Calculated properties

With DFT (PBEsol), we obtain for a monolayer of GeSe isostructural with SnS (initially polar structure relaxed at +4% zigzag strain and fixed armchair cell length) (remark: not checked against measurements; another form is lower than the polar one) an in-plane lattice constant along armchair of 4.071 angstrom, a lattice parameter in the zigzag direction of 4.101 angstrom, a thickness d (outermost atomic plane to outermost atomic plane) of 2.61 angstrom, a polar displacement of the metal atoms along the armchair direction of 0.276 angstrom, an in-plane P_2D of 270 pC/m and an effective charge per metal atom averaged over the polar displacement of 5.1 e. With r²SCAN+rVV10, we obtain for a monolayer of GeS isostructural with SnS (biaxially strained by +2%, initialized in a polar state and then relaxed) (remark: not checked against measurements) an in-plane lattice constant along armchair of 4.688 angstrom, a lattice parameter in the zigzag direction of 3.606 angstrom, a thickness d (outermost atomic plane to outermost atomic plane) of 2.59 angstrom, a polar displacement of the metal atoms along the armchair direction of 0.744 angstrom, an in-plane P_2D of 536 pC/m and an effective charge per metal atom averaged over the polar displacement of 3.8 e. With DFT-LDA, we obtain for a monolayer of SnTe isostructural with SnS (initially polar structure relaxed at -2% zigzag strain and fixed armchair cell length) (remark: not checked against measurements; it has no polar well) an in-plane lattice constant along armchair of 4.436 angstrom, a lattice parameter in the zigzag direction of 4.347 angstrom, a thickness d (outermost atomic plane to outermost atomic plane) of 3.15 angstrom, a polar displacement of the metal atoms along the armchair direction of 0.000 angstrom, an armchair component of the 2D stress (tension taken as positive) of -0.63 N/m and a 2D normal stress along the zigzag axis (tension positive, compression negative) of -1.10 N/m. Calculations on the SnS-type phase of monolayer SnS (biaxially strained by +1%, initialized in a polar state and then relaxed) with r²SCAN+rVV10 (remark: not checked against measurements) yield an in-plane lattice constant along armchair of 4.379 angstrom, a lattice parameter in the zigzag direction of 4.004 angstrom, a thickness d (outermost atomic plane to outermost atomic plane) of 2.94 angstrom, a polar displacement of the metal atoms along the armchair direction of 0.458 angstrom, an in-plane P_2D of 350 pC/m and an effective charge per metal atom averaged over the polar displacement of 4.2 e. Calculations on an SnS-type monolayer of SnSe (at +2% strain along the zigzag axis with the other axis held, relaxed from a polar start) with DFT (PBEsol) (remark: not checked against measurements; the polar form is unstable; another form is lower than the polar one) yield an in-plane lattice constant along armchair of 4.236 angstrom, a lattice parameter in the zigzag direction of 4.322 angstrom, a thickness d (outermost atomic plane to outermost atomic plane) of 2.68 angstrom, a polar displacement of the metal atoms along the armchair direction of 0.078 angstrom, an in-plane P_2D of 73 pC/m and an effective charge per metal atom averaged over the polar displacement of 5.3 e.